Computed values

Crystal; Space group; Case; Theory; Remark; Result; experimental value
VSnSe₄; P-3m1; uniaxial [11-20] strain of -0.75%; PBE+D3(BJ); -; mean transverse strain ε_trans 0.248 %; -
ordered Ga₀.₅Al₀.₅N; P3m1; +1% equibiaxial strain in (0001); PBE; -; εzz (z normal to the (0001) plane) -0.482 %; -
goethite (HFeO₂); -; -; PBE; -; "mh* (harmonic average over directions) 1.441 m₀; maximum spin magnetic moment on a single atom 3.665 μ_B"; ordered moment = 4 μB (α (goethite), for Fe)
Zr3Ge3N8; R-3m; -; PBEsol; -; static relative permittivity 32.6; -
PbSi4Ge5; I-4m2; +1% biaxial strain in the (001) plane; GFN1-xTB (tight binding); doubtful: the gap is so narrow that the bands may be crossed or inverted; theoretical direct band gap 0.119 eV; -
Fe3C2; Pnma; -; LDA; -; magnetic moment 0.68 μB/atom; -
ordered MoS₀.₅Se₁.₅; P-3m1; -; r2SCAN+D3(BJ); -; "unit-cell parameter a 3.268 angstrom; unit-cell edge length c 25.68 angstrom; density 6.446 g/cm3; mean nearest-neighbour distance 2.486 angstrom"; -
ordered Sn₀.₃₇₅Si₀.₁₂₅Ge₀.₅; P3m1; -; WC; -; near-Fermi-level density of states (DOS, window half-width ≈ 0.2 eV) 0.185 states/eV per atom; -
ordered W₀.₇₅Mo₀.₂₅O₃; Pmmm; -; CHGNet 0.3.0 (machine-learned potential); without LO-TO splitting; highest-frequency Γ mode without LO–TO splitting 969 cm⁻¹; -
MgFeO₃; R-3; +3% equibiaxial strain in (0001); PBE; -; εzz (z normal to the (0001) plane) -2.266 %; -
Ag₂In; P6₃/mmc; -; PBE; -; near-Fermi-level density of states (DOS, window half-width ≈ 0.2 eV) 0.260 states/eV per atom; -
rhombohedral tungsten disulphide; -; -3.6% equibiaxial strain in (0001); vdW-DF-C09; -; CBM effective mass 0.42 m₀; -
CrPbO₄; Cmmm; +1% equibiaxial strain in (001); LDA; -; theoretical band gap Eg 0.00 eV; unstrained CrPbO4 (P21/c): band gap = 2.3 eV
Pb₂Si₄C₃Ge₃; P3m1; -; rev-vdW-DF2; -; "density 6.029 g/cm3; mean nearest-neighbour distance 2.155 angstrom; unit-cell parameter a 3.419 angstrom; unit-cell edge length c 21.23 angstrom; average distance from the Pb site to the atoms in its nearest-neighbour shell 2.405 angstrom"; -
ordered Sc₀.₅Al₀.₅N; P4/mmm; -1% equibiaxial strain in (110); GW (G0W0 from PBE); -; theoretical direct band gap 1.659 eV; -
RuWO5; I4mm; -; LAK; doubtful: it includes the strain energy of another functional's geometry; formation energy from the elements -1.57 eV/atom; -
K₂NCl; P-6m2; -; WC; -; near-Fermi-level density of states (DOS, window half-width ≈ 0.2 eV) 0.733 states/eV per atom; -
nickel(II) orthosilicate; Fd-3m; +1.2% equibiaxial strain in (111); PBEsol; -; theoretical band gap Eg 0.72 eV; -
Al₂GaP₃; Cc; -; HSE06@PBE; -; theoretical band gap Eg 2.30 eV; -
PtAu; P-6m2; -; PBEsol; -; "near-Fermi-level density of states (DOS, window half-width ≈ 0.2 eV) 0.506 states/eV per atom; average electron speed at the Fermi level 7.237 10⁵ m/s; Hill shear modulus 56.94 GPa; Young's modulus E in the Hill approximation 157.6 GPa; energy relative to the CuPt-type phase 21.09 meV atom⁻¹; Hill-averaged Poisson ratio 0.384"; -
Mo; Im-3m; -; PBEsol; -; bulk modulus B 277 GPa; bulk modulus = 262 GPa (bcc, 298 K, from elastic constants)
Al₂B₂N₃P; Pmm2; -; LDA; -; near-Fermi-level density of states (DOS, window half-width ≈ 0.2 eV) 0.185 states/eV per atom; -
Pb₂SnTiO₆; P4mm; -; RPBE; -; theoretical band gap Eg 2.37 eV; -
PbCd₃Se₂Te₂; R3m; -; PBE; -; average volume per atom 27.6 Å³/atom; -